Simulation summary

Crystal, Space group, System, Theory, Remark, Result
monoclinic ZrO2, P21/c, "Nb on Zr's site next to a vacancy of O, charge -1, spin 1, on the O site with 4 Zr at a mean 2.21 Å, about C1 symmetry, nucleus: O with 3 Zr at 2.05 to 2.15 Å, 3.58 Å from the atom with the most spin", r²SCAN on HSE06 geometries, in a test radical the isotropic part was over 25% off the all-electron value, a_iso(¹⁷O) -3.81 MHz; A_dip(¹⁷O) (A∥ = A_iso + 2A_dip) -1.54 MHz
m-HfO₂, -, "complex of substitutional S on the O site and H at an interstitial site, charge 0, spin 1/2, on the O site with 3 Hf at a mean 2.08 Å, about C1 symmetry, nucleus: O with 3 Hf at 2.05 to 2.13 Å and 1 H at 2.20 Å, 2.2 Å from the atom with the most spin", DD-PBE0 on HSE06 geometries, this charge is never the stable one, a_iso(¹⁷O) -22.9 MHz; A_dip(¹⁷O) (A∥ = A_iso + 2A_dip) -6.89 MHz; ¹⁷O CQ 1.09 MHz; Voronoi atomic spin population ρ 0.040 electrons
α-Al₂O₃, R-3c, "complex of substitutional Ca on the Al site and substitutional N on the O site, charge -1, spin 1/2, about C1 symmetry, nucleus: O with 4 Al at 1.85 to 1.99 Å, 2.59 Å from the atom with the most spin", DD-PBE0 on HSE06 geometries, -, a_iso(¹⁷O) -14.1 MHz; A_dip(¹⁷O) (A∥ = A_iso + 2A_dip) -6.49 MHz; ¹⁷O CQ 2.45 MHz; Voronoi atomic spin population ρ 0.035 electrons